First-principles data

Q: What does r²SCAN+rVV10 give for C15 TaV2 [Fd-3m]?
A: The spin magnetic moment of Ta is 0.00 Bohr magnetons and the spin magnetic moment of V is 0.00 Bohr magnetons.

Q: What does r²SCAN+D4 give for TaCl3 [C2/m]?
A: The spin magnetic moment of Ta is 0.00 Bohr magnetons.

Task: estimate the AM05 result for TaMn<sub>2</sub> Laves phase.
Answer: spin magnetic moment of Ta 0.00 Bohr magnetons and spin magnetic moment of Mn 0.00 Bohr magnetons

Q: What does r²SCANh give for TaFe<sub>2</sub> [P6<sub>3</sub>/mmc, #194]?
A: The spin magnetic moment of Ta is 0.40 Bohr magnetons and the spin magnetic moment of Fe is 2.88 Bohr magnetons.